Simulation summary

the aqueous conversion of [Pb(C2H4NO2)(H2O)3]⁺ (square pyramidal, singlet, ligand bound by 1 amine N and 1 carboxyl O) to [Pb(C2H4NO2)(H2O)2]⁺ (seesaw, singlet, ligand bound by 1 amine N and 1 carboxyl O) (balanced by liquid water; ligand, in any protonation state: glycinate) was studied in ωB97M-V/SMD//B3LYP-D4 with 12 explicit outer waters and a learned potential's vibrations (remark: not checked against measurements; unsure by about 10 kJ/mol), where its ΔG° at 25 °C equals 8.0 kJ/mol.

the aqueous conversion of [In(C3H6NO2)(H2O)4]²⁺ (octahedral, singlet, ligand bound by 1 amine N and 1 carboxyl O) to [In(C3H7NO2)(OH)(H2O)4]²⁺ (octahedral, singlet, ligand bound by 1 carboxyl O, protonated at amine N) (balanced by liquid water; ligand, in any protonation state: L-alaninate) was studied in ωB97M-V/SMD//B3LYP-D4 with 12 explicit outer waters and a learned potential's vibrations (remark: not checked against measurements; unsure by about 10 kJ/mol), where its ΔG° at 25 °C equals 6.0 kJ/mol.

Within PBE0-D3(BJ)/SMD//B3LYP-D4 with no outer waters, the aqueous conversion of [Bi(C2H8NO)(OH)(H2O)5]³⁺ (distorted pentagonal bipyramidal, singlet, ligand bound by 1 alcohol OH, protonated at amine N and coordinated alcohol O) to [Bi(C2H8NO)(OH)(H2O)4]³⁺ (pentagonal pyramidal, singlet, ligand bound by 1 alcohol OH, protonated at amine N and coordinated alcohol O) (balanced by liquid water; ligand, in any protonation state: ethanolamine) (remark: not checked against measurements) is found to have a ΔG° at 25 °C of -4.0 kJ/mol.

the aqueous conversion of [Ti(C3H6NO2)(OH)3(H2O)] (distorted octahedral, singlet, ligand bound by 1 amine N and 1 carboxyl O) to [Ti(C3H6NO2)(OH)3] (trigonal bipyramidal, singlet, ligand bound by 1 amine N and 1 carboxyl O) (balanced by liquid water; ligand, in any protonation state: L-alaninate) was studied in PBE0-D3(BJ)/SMD//B3LYP-D4 with no outer waters (remark: not checked against measurements), where its ΔG° at 25 °C equals 1.4 kJ/mol.

Within PBE0-D3(BJ)/SMD//B3LYP-D4 with no outer waters, the aqueous conversion of [RuO3(OH)2]²⁻ (trigonal bipyramidal, triplet) to [RuO4]²⁻ (tetrahedral, triplet) (stoichiometry completed with H₂O(l)) (remark: not checked against measurements) is found to have a ΔG° at 25 °C of 10.6 kJ/mol.

the aqueous conversion of [Cd(C2H8N2)(H2O)4]²⁺ (octahedral, singlet, ligand bound by 2 amine N) to [Cd(C2H8N2)(H2O)2]²⁺ (tetrahedral, singlet, ligand bound by 2 amine N) (balanced by liquid water; ligand, in any protonation state: ethylenediamine) was studied in ωB97M-V/SMD//B3LYP-D4 with no outer waters (remark: not checked against measurements), where its ΔG° at 25 °C equals 20.1 kJ/mol.

Within ωB97M-V/SMD//B3LYP-D4 with no outer waters, the aqueous conversion of [Pb(C2H3N3)(H2O)5]²⁺ (distorted pentagonal pyramidal, singlet, ligand bound by 1 ring N, protonated at ring N) to [Pb(C2H3N3)(H2O)4]²⁺ (square pyramidal, singlet, ligand bound by 1 ring N, protonated at ring N) (balanced by liquid water; ligand, in any protonation state: 1,2,4-triazole) (remark: not checked against measurements) is found to have a ΔG° at 25 °C of -5.9 kJ/mol.

the aqueous conversion of [Bi(H2O)8]³⁺ (square antiprismatic, singlet) to [Bi(H2O)9]³⁺ (tricapped trigonal prismatic, singlet) (balanced by liquid water) was studied in LC-ωPBE-D3(BJ)/SMD//B3LYP-D4 with no outer waters (remark: not checked against measurements), where its ΔG° at 25 °C equals 7.2 kJ/mol.

the aqueous conversion of [Pb(H3SiO4)(H2O)3]⁺ (distorted seesaw, singlet, ligand bound by 1 O, protonated at O ×3) to [Pb(H3SiO4)(H2O)4]⁺ (square pyramidal, singlet, ligand bound by 1 O, protonated at O ×3) (balanced by liquid water; ligand, in any protonation state: silicate) was studied in r2SCAN-D4/SMD//B3LYP-D4 with no outer waters (remark: not checked against measurements), where its ΔG° at 25 °C equals 7.5 kJ/mol.

the aqueous conversion of [CeF4(H2O)4]⁻ (dodecahedral, doublet) to [CeF4(H2O)2]⁻ (octahedral, doublet) (stoichiometry completed with H₂O(l)) was studied in ωB97M-V/SMD//B3LYP-D4 with 12 explicit outer waters and a learned potential's vibrations (remark: not checked against measurements; unsure by about 10 kJ/mol), where its ΔG° at 25 °C equals 4.0 kJ/mol.

the aqueous conversion of [CrF3(H2O)]⁻ (square planar, quintet) to [CrF3(H2O)2]⁻ (square pyramidal, quintet) (stoichiometry completed with H₂O(l)) was studied in ωB97M-V/SMD//B3LYP-D4 with no outer waters (remark: not checked against measurements), where its ΔG° at 25 °C equals 4.2 kJ/mol.

the aqueous conversion of [Cu(C2H2N3)(H2O)5]⁺ (octahedral, doublet, ligand bound by 1 ring N) to [Cu(C2H3N3)(OH)(H2O)2]⁺ (square planar, doublet, ligand bound by 1 ring N, protonated at ring N) (balanced by liquid water; ligand, in any protonation state: 1,2,4-triazole) was studied in r2SCAN-D4/SMD//B3LYP-D4 with no outer waters (remark: not checked against measurements), where its ΔG° at 25 °C equals 3.8 kJ/mol.

Within ωB97M-V/SMD//B3LYP-D4 with 12 explicit outer waters and a learned potential's vibrations, the aqueous conversion of [VO2(C3H4O4)(H2O)3]⁺ (octahedral, singlet, ligand bound by 1 carboxyl O, protonated at carboxyl O ×2) to [VO(C3H4O4)(OH)2(H2O)2]⁺ (octahedral, singlet, ligand bound by 1 carboxyl O, protonated at carboxyl O ×2) (balanced by liquid water; ligand, in any protonation state: malonate) (remark: not checked against measurements; unsure by about 10 kJ/mol) is found to have a ΔG° at 25 °C of 16.0 kJ/mol.

Within ωB97M-V/SMD//B3LYP-D4 with 12 explicit outer waters and a learned potential's vibrations, the aqueous conversion of [Hf(NO3)(OH)3(H2O)3] (capped octahedral, singlet, ligand bound by 1 O) to [Hf(NO3)(OH)3(H2O)2] (octahedral, singlet, ligand bound by 1 O) (balanced by liquid water; ligand, in any protonation state: nitrate) (remark: not checked against measurements; unsure by about 10 kJ/mol) is found to have a ΔG° at 25 °C of 14.0 kJ/mol.

the aqueous conversion of [InCl3(OH)(H2O)2]⁻ (distorted octahedral, singlet) to [InCl3(OH)]⁻ (tetrahedral, singlet) (stoichiometry completed with H₂O(l)) was studied in ωB97M-V/SMD//B3LYP-D4 with no outer waters (remark: not checked against measurements), where its ΔG° at 25 °C equals -15.2 kJ/mol.

Within r2SCAN-D4/SMD//B3LYP-D4 with no outer waters, the aqueous conversion of [Ti(NO2)(OH)3(H2O)] (distorted octahedral, singlet, ligand bound by 2 O) to [Ti(NO2)(OH)3(H2O)2] (octahedral, singlet, ligand bound by 1 O) (balanced by liquid water; ligand, in any protonation state: nitrite) (remark: not checked against measurements) is found to have a ΔG° at 25 °C of 8.1 kJ/mol.

the aqueous conversion of [Cu(H2PO4)(H2O)5]⁺ (octahedral, doublet, ligand bound by 1 phosphoryl O, protonated at phosphoryl O ×2) to [Cu(H2PO4)(H2O)4]⁺ (square pyramidal, doublet, ligand bound by 1 phosphoryl O, protonated at phosphoryl O ×2) (balanced by liquid water; ligand, in any protonation state: phosphate) was studied in PBE0-D3(BJ)/SMD//B3LYP-D4 with no outer waters (remark: not checked against measurements), where its ΔG° at 25 °C equals -4.1 kJ/mol.

Within r2SCAN-D4/SMD//B3LYP-D4 with no outer waters, the aqueous conversion of [TiO(C4H2O4)(H2O)3] (distorted octahedral, singlet, ligand bound by 2 carboxyl O) to [TiO(C4H2O4)(H2O)2] (square pyramidal, singlet, ligand bound by 2 carboxyl O) (balanced by liquid water; ligand, in any protonation state: maleate) (remark: not checked against measurements) is found to have a ΔG° at 25 °C of 8.6 kJ/mol.

the aqueous conversion of [Ru(CH3N5)2(OH)2(H2O)2]⁺ (octahedral, doublet, ligand bound by 2 ring N, protonated at ring N ×2) to [Ru(CH2N5)(CH3N5)(OH)(H2O)3]⁺ (octahedral, doublet, ligand bound by 2 ring N, protonated at ring N) (balanced by liquid water; ligand, in any protonation state: 5-aminotetrazolate) was studied in LC-ωPBE-D3(BJ)/SMD//B3LYP-D4 with no outer waters (remark: not checked against measurements), where its ΔG° at 25 °C equals 20.9 kJ/mol.

the aqueous conversion of [Ge(H2O)4]²⁺ (distorted seesaw, singlet) to [Ge(H2O)3]²⁺ (trigonal pyramidal, singlet) (stoichiometry completed with H₂O(l)) was studied in LC-ωPBE-D3(BJ)/SMD//B3LYP-D4 with no outer waters (remark: not checked against measurements), where its ΔG° at 25 °C equals 2.9 kJ/mol.

Within r2SCAN-D4/SMD//B3LYP-D4 with no outer waters, the aqueous conversion of [Zr(C3H2O4)(OH)3(H2O)]⁻ (distorted octahedral, singlet, ligand bound by 2 carboxyl O) to [Zr(C3H2O4)(OH)3(H2O)2]⁻ (octahedral, singlet, ligand bound by 1 carboxyl O) (balanced by liquid water; ligand, in any protonation state: malonate) (remark: not checked against measurements) is found to have a ΔG° at 25 °C of 16.2 kJ/mol.

Within LC-ωPBE-D3(BJ)/SMD//B3LYP-D4 with no outer waters, the aqueous conversion of [Cu(H2PO4)(H2O)3] (roughly tetrahedral, singlet, ligand bound by 1 phosphoryl O, protonated at phosphoryl O ×2) to [Cu(H2PO4)(H2O)] (linear, singlet, ligand bound by 1 phosphoryl O, protonated at phosphoryl O ×2) (balanced by liquid water; ligand, in any protonation state: phosphate) (remark: not checked against measurements) is found to have a ΔG° at 25 °C of -20.8 kJ/mol.

the aqueous conversion of [Cu(NH3)(OH)(H2O)3]⁺ (square pyramidal, doublet) to [Cu(NH3)(OH)(H2O)2]⁺ (square planar, doublet) (stoichiometry completed with H₂O(l)) was studied in r2SCAN-D4/SMD//B3LYP-D4 with no outer waters (remark: not checked against measurements), where its ΔG° at 25 °C equals 2.9 kJ/mol.

Within LC-ωPBE-D3(BJ)/SMD//B3LYP-D4 with no outer waters, the aqueous conversion of [TaO(C2HO4)(C2O4)(H2O)2] (pentagonal bipyramidal, singlet, ligand bound by 4 carboxyl O, protonated at carboxyl O) to [Ta(C2O4)2(OH)(H2O)2] (pentagonal bipyramidal, singlet, ligand bound by 4 carboxyl O) (balanced by liquid water; ligand, in any protonation state: oxalate) (remark: not checked against measurements) is found to have a ΔG° at 25 °C of -7.7 kJ/mol.

Within ωB97M-V/SMD//B3LYP-D4 with no outer waters, the aqueous conversion of [Y(OH)(H2O)7]²⁺ (dodecahedral, singlet) to [Y(OH)(H2O)5]²⁺ (octahedral, singlet) (balanced by liquid water) (remark: not checked against measurements) is found to have a ΔG° at 25 °C of 7.9 kJ/mol.

the aqueous conversion of [ScCl(OH)(H2O)4]⁺ (octahedral, singlet) to [ScCl(OH)(H2O)5]⁺ (pentagonal bipyramidal, singlet) (balanced by liquid water) was studied in ωB97M-V/SMD//B3LYP-D4 with 12 explicit outer waters and a learned potential's vibrations (remark: not checked against measurements; unsure by about 10 kJ/mol), where its ΔG° at 25 °C equals 3.0 kJ/mol.

the aqueous conversion of [Cu(C7H3NO4)(H2O)]⁻ (distorted T-shaped, singlet, ligand bound by 1 carboxyl O and 1 ring N) to [Cu(C7H3NO4)(H2O)]⁻ (square planar, singlet, ligand bound by 2 carboxyl O and 1 ring N) (ligand, in any protonation state: dipicolinate) was studied in r2SCAN-D4/SMD//B3LYP-D4 with no outer waters (remark: not checked against measurements), where its ΔG° at 25 °C equals -3.9 kJ/mol.

Within PBE0-D3(BJ)/SMD//B3LYP-D4 with no outer waters, the aqueous conversion of [Ru(SO4)2(H2O)4]⁻ (octahedral, doublet, ligand bound by 2 sulfuryl O) to [Ru(SO4)2(H2O)3]⁻ (octahedral, doublet, ligand bound by 3 sulfuryl O) (balanced by liquid water; ligand, in any protonation state: sulfate) (remark: not checked against measurements) is found to have a ΔG° at 25 °C of 19.0 kJ/mol.

Within PBE0-D3(BJ)/SMD//B3LYP-D4 with no outer waters, the aqueous conversion of [CeF2(H2O)6]⁺ (dodecahedral, doublet) to [CeF2(H2O)5]⁺ (pentagonal bipyramidal, doublet) (stoichiometry completed with H₂O(l)) (remark: not checked against measurements) is found to have a ΔG° at 25 °C of -1.5 kJ/mol.

the aqueous conversion of [Ti(C3H4O3)(OH)2(H2O)2] (distorted octahedral, singlet, ligand bound by 1 alcohol O and 1 carboxyl O) to [Ti(C3H4O3)(OH)2(H2O)] (trigonal bipyramidal, singlet, ligand bound by 1 alcohol O and 1 carboxyl O) (balanced by liquid water; ligand, in any protonation state: L-lactate) was studied in r2SCAN-D4/SMD//B3LYP-D4 with no outer waters (remark: not checked against measurements), where its ΔG° at 25 °C equals 8.6 kJ/mol.

the aqueous conversion of [Ni(C2O4)2(H2O)2]²⁻ (octahedral, triplet, ligand bound by 4 carboxyl O) to [Ni(C2O4)2]²⁻ (square planar, singlet, ligand bound by 4 carboxyl O) (balanced by liquid water; ligand, in any protonation state: oxalate) was studied in PBE0-D3(BJ)/SMD//B3LYP-D4 with no outer waters (remark: not checked against measurements), where its ΔG° at 25 °C equals 58.9 kJ/mol.

Within r2SCAN-D4/SMD//B3LYP-D4 with no outer waters, the aqueous conversion of [Cu(C2H4NO2)(OH)(H2O)2] (square pyramidal, doublet, ligand bound by 1 amine N and 1 carboxyl O) to [Cu(C2H4NO2)(OH)(H2O)] (square planar, doublet, ligand bound by 1 amine N and 1 carboxyl O) (balanced by liquid water; ligand, in any protonation state: glycinate) (remark: not checked against measurements) is found to have a ΔG° at 25 °C of -0.7 kJ/mol.